Calculated properties

reaction of HF with Si(OH)₂F–OSiH₃ (model compound for SiO₂) that cleaves the Si–O linkage in aqueous solution, no further explicit waters, etchant at 1 mol/L, associative path by ωB97M-V/SMD//B3LYP-D4 (remark: this method missed its lab check) -> gas-phase electronic contribution to the activation free energy at 25 °C 54.1 kJ/mol, implicit solvation term in ΔG‡ (25 °C) 3.2 kJ/mol, zero-point correction to the Gibbs free energy barrier at 25 °C 3.7 kJ/mol, thermal enthalpy part of the Gibbs energy barrier at 25 °C -4.7 kJ/mol, −TΔ‡S (25 °C) 38.1 kJ/mol
initially bare TiN(100), then modified (N replaced by O: 8.4 per nm²), recoil ejection of Ti from the surface, kick along the outward normal to the Ti atom, which has 2 Ti-N and 3 Ti-O bonds to the surface and lies 0.36 Å below the highest atom, 0.71 nm² cell at 0 K, one trajectory after a recoil of 6.922 eV by r²SCAN molecular dynamics -> Ti height change z(10.02 fs) − z(0) 0.52 angstrom, Ti height change z(21.41 fs) − z(0) 1.05 angstrom, Ti height change z(34.43 fs) − z(0) 1.58 angstrom, Ti height change z(47.39 fs) − z(0) 2.02 angstrom, Ti height change z(67.04 fs) − z(0) 2.57 angstrom, Ti height change z(86.69 fs) − z(0) 3.01 angstrom
monoclinic HfO2 (P21/c), La on Hf's site next to a vacancy of O, charge -2, spin 1/2, on the O site with 3 Hf at a mean 2.08 Å, about C1 symmetry, nucleus: O with 4 Hf at 2.15 to 2.31 Å, 3.96 Å from the atom with the most spin by r²SCAN on HSE06 geometries -> eQV_zz/h at the ¹⁷O nucleus -0.79 MHz, local spin population from Voronoi analysis 0.024 electrons
dissociation of adsorbed RuO(OH) into adsorbed RuO₂ and H on Ru(101̄5) by optB88-vdW//rev-vdW-DF2 (remark: this method puts whole depositions too far uphill) -> ΔE of reaction with adsorbates at infinite separation -0.27 eV
hydroxylated ZnO (wurtzite) (0001), 5.6 bridging OH/nm^2, reaction O-H* + ZnEt2 → O-ZnEt* + C2H6 (first ligand exchange), 1.08 nm² cell by ωB97M-V//r²SCAN+rVV10 (remark: r2SCAN+rVV10 missed its lab check on barriers; a barrierless path may exist; a higher saddle may lie on the way; the polar slab has an unscreened field) -> activation barrier from an intermediate 1.31 eV, transition-state energy relative to the separated reactants -0.66 eV, ΔE‡_rev (adsorbed products) 1.14 eV
GaN, Na-for-Ga substitution (NaGa), charge +1, spin 3/2, about C3v symmetry, nucleus: Ga with 4 N at 1.94 to 2.01 Å, 4.95 Å from the atom with the most spin by r²SCAN on HSE06 geometries -> ⁶⁹Ga quadrupole coupling constant 13.7 MHz, local spin population from Voronoi analysis -0.001 electrons
gas-phase oxygen transfer MoO2(acac)2 + CO → MoO(acac)2 + CO2, acac: acetylacetonate by PBE0-D3(BJ)//ωB97X-D3(BJ) (remark: the same calculation in ωB97M-V missed its lab check on activation energies; spin-contaminated) -> enthalpy of activation at 298 K (singlet pathway, from separated reactants) 100.4 kJ/mol
α-quartz SiO₂, P-for-Si substitution (PSi), charge 0, spin 1/2, about C2 symmetry, nucleus: Si with 4 O at 1.61 Å, 4.63 Å from the atom with the most spin by r²SCAN on HSE06 geometries (remark: this charge is never the stable one; the isotropic part lacks core polarization) -> ²⁹Si a_iso -0.13 MHz, ²⁹Si anisotropic HFCC A_aniso (A∥ = A_iso + 2A_aniso) -0.21 MHz
zinc-blende GaP (F-43m), C on P's site, charge -1, no free-carrier scattering by HSE06 (partly with r²SCAN force constants) + T-matrix and Boltzmann transport (remark: the same calculation in r2SCAN missed its lab check on dopants that give free carriers; the defect's scattering is probably a little low) -> lattice thermal conductivity at 300 K for a defect concentration of 1 × 10¹⁷ cm⁻³ 114 W/(m K), phonon thermal conductivity at 300 K and a defect density of 1 × 10¹⁸ cm⁻³ 113 W/(m K), 300 K lattice thermal conductivity at a defect density of 1E19 cm-3 109 W/(m K), lattice thermal conductivity at 300 K for a defect concentration of 1 × 10²⁰ cm⁻³ 84.8 W/(m K), 300 K lattice thermal conductivity at a defect density of 1E21 cm-3 41.0 W/(m K)
a-TiO₂ (4.1 OH/nm²), H2O adsorbed on a full inhibitor layer of acetic acid (bound by AcOH + OH* → C2H3O2* + H2O; 4.1 per nm²), 1.46 nm² cell by r²SCAN+rVV10 (remark: includes a rearrangement of the surface; one patch of a glass that a learned potential made) -> adsorption-induced dipole moment per cell, positive if its positive end points away from the surface 0.01 e Å, ZPVE contribution to the adsorption energy 0.10 eV, harmonic adsorption entropy at 250 °C and 1 bar -169 J/(mol K)
gaseous tBu-amd, name: the neutral radical of the N,N'-di-tert-butylacetamidinato ligand by ωB97X-D3(BJ) -> algebraically smallest Hirshfeld charge of an individual CH₃ moiety 0.00 e, maximum Hirshfeld group charge q_max(CH₃) 0.04 e, minimum q_Hirshfeld over C atoms not bonded to H 0.03 e, most positive charge from Hirshfeld population analysis among carbon atoms carrying no hydrogen 0.10 e, least positive Hirshfeld partial charge among the nitrogen atoms -0.14 e, most positive Hirshfeld charge on a single N atom -0.12 e
Si(100)-2×1 with the dangling bond of every dimer atom saturated by one F, etch step (*Si)2(*SiF)CF + F2(g) → (*Si)2CF2 + *SiF2 (F2 breaking the C-Si dimer bond; C in place of the reacting Si atom), 1.18 nm² cell by r²SCAN+rVV10 -> new C-F bond length in the product 1.39 angstrom, new Si-F bond length in the product 1.58 angstrom